[r2SCAN+rVV10] Q³ α-cristobalite SiO₂(101) surface (4.9 SiOH nm⁻²), band of the bend of OH bonded to Si (mixed with the symmetric Si-O stretch of OH bonded to Si; the 3rd highest in wavenumber of 3 such; one mode per cell) at the reacting site after the step Si-O-H* + HfCl4 → Si-O-HfCl3* + HCl (earlier: SiCl4 binds at O-H and loses Cl as HCl, then H2O replaces the grafted group's Cl with OH, releasing HCl (three times)), lateral cell size 1.6 nm² (remark: the product may have lower forms): portion of the band attributable to the stated motion = 69 %
[r2SCAN+rVV10] bare Ir(111) surface, band of the skeletal bend at N bonded to two C and two Ir (mixed with the rock of CH3 bonded to N; the higher in wavenumber of 2 such; one mode per cell) at the reacting site after the step SiMe3* → SiMe2* + Me* (earlier: SiMe3(NMe2) dissociates at its bond to NMe2), lateral cell size 1.0 nm² (remark: the product may have lower forms): portion of the band attributable to the stated motion = 52 %
[r2SCAN+rVV10] bare W(110), band of the skeletal bend at C bonded to O, Ru and two W (mixed with the symmetric Ru-C stretch of CH2 bonded to C and Ru; 2 modes per cell) at the reacting site after the step Ru(dmbd)(CO)3 → Ru(dmbd)(CO)2* + CO* (dmbd = 2,3-dimethylbutadiene), 1.1 nm² cell (remark: the product may have lower forms): portion of the band attributable to the stated motion = 21 %
[r2SCAN+rVV10] β-Si₃N₄(0001) with surface densities of 6.0 nm⁻² for NH₂ and 6.0 nm⁻² for NH, band of the antisymmetric deformation of CH3 bonded to C (mixed with the bend of CH bonded to two C and Ru; 3 modes per cell) at the reacting site after the step N-H* + Ru(EtCp)(dmpd) → N-Ru(EtCp)* + Hdmpd (dmpd = 2,4-dimethylpentadienyl), lateral cell size 1.5 nm² (remark: the product may have lower forms): portion of the band attributable to the stated motion = 51 %
[r2SCAN+rVV10] bare Ru(0001) surface, band of the rock of CH3 bonded to C (mixed with the twist of CH2 bonded to C and Zn; wag of CH2 bonded to C and Zn; the 4th highest in wavenumber of 4 such; 2 modes per cell) at the reacting site after the step ZnEt2 → ZnEt* + Et*, lateral cell size 1.0 nm² (remark: the product may have lower forms): portion of the band attributable to the stated motion = 51 %
[r2SCAN+rVV10] InGaZnO₄ (amorphous, surface OH: 6.9 nm⁻²), band of the wag of CH2 bonded to C and N (mixed with the umbrella of CH3 bonded to C; 2 modes per cell) at the reacting site before the step O-SiH2(NEt2)* + H2O → O-SiH2(OH)* + HNEt2 (earlier: SiH2(NEt2)2 binds at O-H and loses NEt2 as HNEt2), lateral cell size 1.2 nm² (remark: one small patch, and a learned potential made the glass): portion of the band attributable to the stated motion = 63 %
[r2SCAN+rVV10] aminated m-HfO₂(001) carrying 3.8 μ2-NH₂ and 3.8 μ2-OH per nm², band of the bend of NH bonded to two Hf and Si (mixed with the Si-N stretch of NH bonded to two Hf and Si; rock of CH3 bonded to Si; the lower in wavenumber of 2 such; 2 modes per cell) at the reacting site after the step N-H* + SiMe3(NMe2) → N-SiMe3* + HNMe2, lateral cell size 1.1 nm² (remark: the product may have lower forms): portion of the band attributable to the stated motion = 54 %
[r2SCAN+rVV10] Si(110) covered with hydrogen except at the reacting site, band of the symmetric Si-Cl stretch of Cl bonded to Si (mixed with the Si-Si stretch of Si bonded to three Cl and Si; one mode per cell) at the reacting site after the step SiHCl3(g) → SiCl3* + H* (at two bonded surface atoms (bare Si and bare Si)), lateral cell size 1.3 nm² (remark: the product may have lower forms): portion of the band attributable to the stated motion = 60 %